Simulation summary

## isolated Sb adatom on Pd(100)
PBEsol results
nearest-neighbor Pd distance at the saddle point of the minimum-barrier hop: 2.45 Å
adatom height at the transition state of the easiest hop, relative to the clean surface's outermost atom: 1.90 Å
Bader charge at the saddle point of the lowest-barrier hop: 0.54 e
absolute Hirshfeld spin moment of the adatom at the saddle point of the easiest hop: 0.00 μ_B